Computed values

Compound & Case & Theory & Remark & Result \\
\hline
t-HfO$_{2}$:Ba (P42/nmc) with 6.25% Ba on the cation sublattice and 3.12% charge-compensating V_O on the O sublattice & on a (111) polar-phase template at 0% epitaxial strain, in its own energetically favored orientation, one Hf$_{30}$Ba$_{2}$O$_{62}$ quasirandom configuration & PBEsol & the same calculation in r2SCAN+rVV10 missed its lab check; the tetragonal cell is distorted, and is tetragonal only on average & ⟨ε^S⟩, static relative permittivity 29.7; out-of-plane static dielectric constant (constant strain, fourfold axis ~55° from the surface normal) 29.9; smallest principal static relative permittivity, strain-clamped 24.3; intermediate principal static dielectric constant (strain-clamped) 30.3; highest principal static relative permittivity at constant strain 34.5 \\
perovskite SrZrO3 with 2 Sn for Zr in 8 formula units & one quasi-random cell, stress-free, space group P21/m, pseudocubic axes a ≤ b ≤ c, single domain at 0 K and fixed strain & r2SCAN+rVV10 with PBEsol's Born charges and ε∞ & this method missed its lab check & mean static relative permittivity 27.8; static relative permittivity along the a axis 30.1; static κ along the b axis 26.5; static k value in the c direction 26.6 \\
P21/c monoclinic HfO$_{2}$ with cation-site Y (6.25%) and anion-site H (3.12%) & stress-free, Hf$_{30}$Y$_{2}$O$_{62}$H$_{2}$ SQS supercell, one configuration & PBEsol & - & ⟨ε^S⟩, static relative permittivity 17.8; smallest principal static relative permittivity, strain-clamped 14.8; intermediate principal static dielectric constant (strain-clamped) 18.4; highest principal static relative permittivity at constant strain 20.1 \\
perovskite-phase SrHfO$_{3}$ with 2 gadolinium substituted for strontium and 1 strontium vacancy for every 8 formula units & minimum-energy configuration among those sampled, fully optimized, Pm symmetry, a ≤ b ≤ c in pseudocubic notation, monodomain, clamped-cell response at 0 K & LDA & the same calculation in r2SCAN+rVV10 missed its lab check & mean static relative permittivity 23.3; static relative permittivity along the a axis 25.4; static κ along the b axis 22.8; static k value in the c direction 21.7 \\
P21/c monoclinic Hf$_{0.5}$Zr$_{0.5}$O$_{2}$ with 12.5% La and 6.25% Ti cation-site substitution and 3.12% compensating O-site vacancies & stress-free, Hf$_{13}$Zr$_{13}$La$_{4}$Ti$_{2}$O$_{62}$ SQS supercell, one configuration & PBEsol & - & ⟨ε^S⟩, static relative permittivity 23.0; smallest principal static relative permittivity, strain-clamped 18.7; intermediate principal static dielectric constant (strain-clamped) 24.1; highest principal static relative permittivity at constant strain 26.1 \\
rock-salt MgO co-substituted on the Mg site by 2 Ti and 4 Li in 16 formula units & most stable configuration found, fully relaxed (zero stress), space group C2/m, a ≤ b ≤ c in pseudocubic setting, single domain, clamped, 0 K & r2SCAN+rVV10 with PBEsol's Born charges and ε∞ & this method missed its lab check; r2SCAN+rVV10 misses the rise in permittivity seen in real (Be,Mg)O films & mean static relative permittivity 14.4; static relative permittivity along the a axis 14.1; static κ along the b axis 14.1; static k value in the c direction 15.0 \\
superlattice of alternating (110) layers of perovskite SrTiO$_{3}$ and SrZrO$_{3}$ & (1/3) cation-plane superlattice, fully relaxed to zero stress, SG P21, pseudocubic setting a ≤ b, single-domain, 0 K, constant strain & LDA & not checked against measurements; the cell is polar, so this may be a frozen ferroelectric's response; omits the quantum motion that keeps real SrTiO3 non-polar & mean static relative permittivity 37.3; ε$_{⊥}$(ω = 0) normal to the layers 43.0; static relative permittivity along the a axis 39.9; static κ along the b axis 41.0; static k value in the c direction 30.9 \\
Sr,Ta-codoped polar orthorhombic ZrO$_{2}$ (Pca2₁) with 6.25% Sr and 12.5% Ta on the cation sites & stress-free, Zr$_{26}$Ta$_{4}$Sr$_{2}$O$_{64}$ SQS supercell, one configuration & r2SCAN+rVV10 & - & ⟨ε^S⟩, static relative permittivity 28.5; clamped static relative permittivity along a (long axis) 22.4; static dielectric tensor component ε$_{22}$ at constant strain 32.0; static dielectric constant along the polar c axis at fixed strain 31.1 \\